Simulation summary

formula; theory; Δz of W from the topmost clean-surface atoms (positive outward) [Å]; distance of W from the ideal lattice position [Å]; shortest W–Si distance [Å]; shortest W–Co distance [Å]; AIM atomic charge q_W [e]; Δr_max (host atoms) [Å]
W in place of one Co atom 0.1 Å below the Co/Si-terminated CoSi(100) surface; rev-vdW-DF2; 0.32; 0.38; 2.43; 2.84; -0.02; 0.13